Calculated properties

We ran DFT-HSE06 on Mg on the Si site paired with vanadium on the Si site in 4H-SiC (4H polytype, charge -2, spin 1/2, on the quasi-cubic site of Si and the quasi-cubic site of Si, about C1 symmetry, nucleus: Si with 4 C at 1.82 to 1.90 Å, 3.05 Å from the atom with the most spin) and found that its net spin on the atom (in its Voronoi cell) is 0.004 electrons, its net s spin on the atom (in its PAW sphere) is 0.003 electrons, its net p spin on the atom (in its PAW sphere) is 0.004 electrons and its net d spin on the atom (in its PAW sphere) is -0.001 electrons.
When water attack on Si(SiH3)3-H (a cluster analogue of silicon) with Si–H bond rupture in aqueous media (adduct-free direct route in pure H₂O, 6 explicit waters in addition to the reactants) is calculated with ωB97M-V/C-PCM//B3LYP-D4 (remark: this method missed its lab check; the change with temperature is unreliable), the log10 of the Eyring rate per bond in s⁻¹ (80 °C, in pure water) is -11.6 and the log10 of the Eyring rate per bond in s⁻¹ (160 °C, in pure water) is -8.7.
When the reaction NiCp(NO)* → Ni(cyclo[CCHCHCHCH])(NO)* + H* on Ni-terminated δ-Ni2Si(100) (axes b < a < c) precovered with 7.6 H per nm² (cell cross-section 1.05 nm^2) is calculated with r2SCAN+rVV10//rev-vdW-DF2 (remark: the same calculation in rev-vdW-DF2 missed its lab check on clean surfaces' barriers; the layer rearranges into a higher form than its reference, and a lower one may exist; the barrier may be too high, as the path starts above the reactants' lowest state), the activation barrier from the adsorbed reactant is 1.77 eV.
We ran TASK on r2SCAN geometries on GaAlAs2 (P-4m2) with Cd on 6.25% of the Al sites (6.8×10²⁰ cm⁻³) (ordered alloy, periodic array of neutral dopants, at the undoped r2SCAN lattice, no spin-orbit coupling) (remark: not checked against measurements) and found that its band velocity relative to the undoped band's (corrected for the array's band folding, at the Fermi surface) is 0.94, its spectral weight kept by the unfolded band (at the Fermi surface) is 80 %, its share of the band on Cd (at the Fermi surface) is 4.9 % and its share of the band on the replaced atom before doping (at the Fermi surface) is 0.5 %.
When acid hydrolysis of the Al–N bond in the AlN cluster model AlF2(H2O)-NHAl(OH)2(H2O) by aqueous H3O⁺ (3 more waters included explicitly, 1 mol dm⁻³ etchant, proceeds by hydrolysis) is calculated with r2SCAN-D4/SMD//B3LYP-D4 (remark: this method missed its lab check; the metal has fewer neighbors than in many solids, so may react far more easily than its film; the metal may hold too few waters; ωB97M-V's barriers on metals are below measured ones; forms with a further bridge, which can be much lower, were left out), the Gibbs energy barrier at 25 °C (largest rise from the reactants or any minimum reached first) is 64.7 kJ/mol and the log10 of the Eyring rate per bond in s⁻¹ (25 °C, 1 mol/L of etchant) is 1.5.
We ran HSE06 ΔSCF on r2SCAN geometries on Ca on the Ga site paired with Ge on the Ga site in hexagonal GaN (charge 0, atom: Ca with 4 N at 2.22 to 2.25 Å, part of the defect) (remark: such values missed their lab check, which had only other elements) and found that its core-level Ca 2p binding-energy shift (relative to Ca on Ga's site at charge -1) is 0.52 eV.
When C on the O site paired with C on the O site in α-quartz SiO2 (space group P3221) (energetically preferred configuration in each charge state) is calculated with DD-r2SCAN (remark: depends on the cell's size; not checked against measurements), the relaxation volume (charge -1, Fermi level at the valence band top) is -6.7 Å³ and the relaxation volume (charge -1, Fermi level at the conduction band bottom) is -27.3 Å³.
When Ti solute in WC (space group P-6m2) (element-rich limits at μi = μi(pure element) or where a vacancy formation energy reaches zero, other compounds neglected) is calculated with DFT-r2SCAN (remark: this method missed its lab check; may not be converged with the cell's size; this route is in doubt), the equilibrium activation energy of diffusion by W vacancies, from its most stable site (W-rich) is 9.96 eV and the equilibrium activation energy of diffusion by W vacancies, from its most stable site (C-rich) is 9.50 eV.
We ran harmonic transition-state theory on r2SCAN+rVV10//rev-vdW-DF2 on Ir(CH2CHCH2)(CO)3* → Ir(CH2CHCH)(CO)3* + H* on Ir(111) precovered with 3.1 CH2CHCH2/nm² (cell cross-section 1.61 nm^2) (remark: the same calculation in rev-vdW-DF2 missed its lab check on clean surfaces' barriers; a bond is so stretched that an adsorbate may be little more than its pieces; a ligand is bound by another atom than usual; the barrier may be far too high, as the path may not begin at the reactant's lowest pose; may be too fast, as any rise to the separated fragments isn't counted) and found that its log10 of the forward rate constant in s⁻¹ (200 °C) is 7.1, its log10 of the forward rate constant in s⁻¹ (300 °C) is 8.3 and its log10 of the forward rate constant in s⁻¹ (400 °C) is 9.1.
When a Br interstitial in CoSi (space group P213) (lowest-energy site, Br coordinated by 3 Co and 3 Si, host Co pushed off lattice sites) is calculated with DFT-r2SCAN, the Bader charge of Br is -0.71 e and the Bader volume of Br is 15.3 Å³.
We ran HSE06 ΔSCF on r2SCAN+rVV10 geometries on a C atom (bonded to 2 H, C and S) of intact adsorbed EtSH on clean (101)-oriented anatase-type TiO2 surface (adsorbate coverage of 0.86 per nm²) (remark: not checked against measurements) and found that its core-level C 1s binding-energy shift (relative to C bonded to 2 H, C and S in gaseous EtSH) is -0.44 eV.
We ran HSE06 ΔSCF on r2SCAN+rVV10 geometries on a C atom (in C4H12N2Sn; bonded to 3 H and N; one of 4 alike) of the adsorbed product of the step O-H* + O-Sn(NMe2)3* → (O)2Sn(NMe2)2* + HNMe2 (earlier: Sn(NMe2)4 binds at O-H and loses NMe2 as HNMe2) on hydroxyl-terminated beta-Ga2O3 (010) surface carrying 5.8 OH/nm² at terminal sites and 5.8 OH/nm² at bridging sites (adsorbate coverage of 0.73 per nm²) (remark: its lab check passed, but had no case like this; the product may have lower forms) and found that its core-level C 1s binding energy (from the vacuum level of the adsorbate-free surface, calibrated to one measured line) is 290.02 eV.